First-principles data

## tetragonal lanthanum dicarbide in I4/mmm, at p = 8 GPa
r²SCAN+D4 results
electronic density of states near the Fermi level (within about 0.2 eV): 0.300 states/eV per atom
average band velocity magnitude at EF: 8.007 10⁵ m/s

## gamma-dicalcium silicate
HSE06@PBE results
calculated VBM–CBM gap: 6.0 eV

## ordered Cd₀.₈Mg₀.₂S₀.₆Te₀.₄ in I4mm
LDA results
formation energy from the elements: -0.6 eV/atom

## PbSiC₂ in P3m1
GGA-PBEsol results
calculated VBM–CBM gap: 0.4 eV

## zinc metastannate in R3m
rev-vdW-DF2 results
volume per atom: 12 Å³ per atom

## GeSc₂S₂Te₂ in R3m
PET-OMat-S (machine-learned potential) results
remark: doubtful: it includes the strain energy of another functional's geometry
formation energy from the elements: -0.5 eV/atom

## ordered Sn₁.₅Ge₀.₅SiN₄ in Pm, -0.75% (010) biaxial strain
GGA-PBEsol results
calculated lowest direct band-gap energy E_dir: 1.232 eV

## CsC8 in Fddd
GGA-PBE results
remark: doubtful
electronic density of states near the Fermi level (within about 0.4 eV): 0.188 states/eV per atom